Calculated properties

## Cr2IrRu5 (space group Amm2)
r2SCAN results
main component V_zz of the EFG tensor at Ir: -2.03 ×10²¹ V/m²
η of the EFG at Ir: 0.19
Ir NQCC (absolute value): 40.1 MHz
highest zero-field quadrupole resonance frequency of the Ir nuclei: 20.2 MHz

## AgAl3As2Te2 (space group P-4m2)
r²SCAN+rVV10 results
single-axis rms displacement u_rms (Ag, 0 K): 0.054 Å
single-axis rms displacement u_rms (Al, 0 K): 0.053 Å
single-axis rms displacement u_rms (As, 0 K): 0.043 Å
single-axis rms displacement u_rms (Te, 0 K): 0.042 Å

## magnesium aluminate spinel (space group Fd-3m), vanadium-on-Mg substitution, growth conditions giving the lowest defect formation energy
r²SCAN with HSE06 band edges results
defect formation energy ΔH_D,q (q = +3, E_F = E_V): -8.02 eV
defect formation energy ΔH_D,q (q = +2, E_F = E_V): -6.16 eV
defect formation energy ΔH_D,q (q = +1, E_F = E_V): -3.66 eV
defect formation energy ΔH_D,q (q = 0, E_F = E_V): 1.62 eV
defect formation energy ΔH_D,q (q = -1, E_F = E_V): 8.80 eV

## As2BiSr5 (space group I4/mcm)
r²SCAN+rVV10 results
Sr–As nearest-neighbor distance: 3.04 Å
Sr–Bi nearest-neighbor distance: 3.67 Å

## Ag2AuMg4 (space group R-3m), Au-197 Moessbauer spectrometry
r2SCAN results
quadrupole splitting (QS) at the Au site: -0.02 mm/s

## V6PdSn (space group Pm-3)
r2SCAN results
remark: The state that began with all its spins parallel has moments of quite other sizes, and lies 22 meV per spin above this order in r2SCAN, which is far less than in the model. So its spins don't follow the model, and none of these values can be relied on
Curie-Weiss temperature θ_CW: -97 K

## Co2CuY3 (space group P4/mmm)
r²SCAN + SOC results
magnetic anisotropy energy density: -0.071 MJ/m³
anisotropy energy E_ani: -0.027 meV per magnetic atom

## Co2Ga2Ir2MnTi (space group P-4m2)
r²SCAN + SOC results
orbital moment of Co for a-axis magnetisation: 0.018 μB
orbital moment of Ir for a-axis magnetisation: -0.012 μB

## Cl6NaOs (space group P4_2/m), Os-189 Moessbauer spectrometry
r²SCAN+rVV10 results
quadrupolar coupling constant at the Os nucleus: -1.37 mm/s
main component V_zz of the EFG tensor at Os: -1.92 ×10²¹ V/m²

## BCrV (space group Cmcm)
r²SCAN + SOC results
m_orb(Cr) for M ∥ b: -0.008 μB
Cr orbital moment for magnetization along the c axis: -0.009 μB

## IrMnTi4 (space group P4/mmm)
r2SCAN results
Ir NQCC (absolute value): 247 MHz
highest zero-field quadrupole resonance frequency of the Ir nuclei: 123 MHz

## rhombohedral lanthanum aluminate, Mg_Al-Sr_La complex
PBE0 results
remark: a level of Mg_Al–Sr_La may be missing
complex binding energy for (Mg_Al–Sr_La)²⁻ from Mg_Al⁻ + Sr_La⁻ (isolated defects minus complex): -0.13 eV

## AsGeKSe3 (space group P2_1/m)
r²SCAN+rVV10 shifted to the HSE06 gap results
direct optical absorption onset E_onset at 10 μm⁻¹: 1.63 eV

## AgO6Ta2 (space group C2/m)
r²SCAN shifted to the HSE06 gap results
n(589 nm): 4.92

## Al4NiPtRu2 (space group R-3m)
r2SCAN results
main component V_zz of the EFG tensor at Pt: 1.30 ×10²¹ V/m²
η of the EFG at Pt: 0.00

## Cr4Ir4Rh5 (space group I4/m)
r2SCAN results
Ir NQCC (absolute value): 34.8 MHz
highest zero-field quadrupole resonance frequency of the Ir nuclei: 18.1 MHz